near-interface Sn_Zn plus H in an a-Al2O3/a-InGaZn4O7 stack, 6.8 Å into the amorphous InGaZn4O7 from interface 1
functional: HISS
remark: one site in one model; a metastable level in HSE06; the same calculation in HSE06 missed its lab check
trap energy ET − EV for the +2/+1 transition, with respect to the a-InGaZn4O7 valence band: 2.23 eV

a-HfO2/a-InGaZn4O7 interface with a nearby oxygen vacancy, 5.1 Å into the amorphous InGaZn4O7 from interface 2, at a site bonded to 2 Ga + 2 Zn
functional: TASK
remark: one site in one model; a metastable level in HSE06; the glass itself may hold the carrier; the defect moves or rebonds away from this site; the same calculation in HSE06 missed its lab check
trap energy ET − EV for the +1/0 transition, with respect to the a-InGaZn4O7 valence band: 0.82 eV